ScICl [P1], -1.5% biaxial strain in the (001) plane | rev-vdW-DF2 (remark: doubtful: the average over energy may be far from the value at the Fermi level itself, and can even change the other way) | density of states within about 0.4 eV of the Fermi level 0.675 states/eV per atom
lithium ruthenate [#12], C2 order with 50% unlike pairs | LDA | density of states within about 0.4 eV of the Fermi level 0.492 states/eV per atom
VMo3S7Se [P3m1], on the lattice of NbMo3S7Se | LDA | density of states within about 0.4 eV of the Fermi level 0.205 states/eV per atom | spin polarisation near the Fermi level -7.48 % | largest spin moment on one atom 0.487 μB
NiPt3Te8 [#166] | r²SCAN+rVV10 | density of states within about 0.4 eV of the Fermi level 0.360 states/eV per atom
Ru6Al2GaB6 [C2/m] | SOGGA | density of states within about 0.4 eV of the Fermi level 0.326 states/eV per atom
Ba3Bi2MnO9 [#164] | TM | density of states within about 0.4 eV of the Fermi level 0.097 states/eV per atom | spin polarisation near the Fermi level 6.12 % | largest spin moment on one atom 2.880 μB
Mo3Se8Ta [#164] | LDA | density of states within about 0.4 eV of the Fermi level 0.505 states/eV per atom
BaO6RuTi [#162], at 3 GPa | OFR2 | density of states within about 0.4 eV of the Fermi level 0.747 states/eV per atom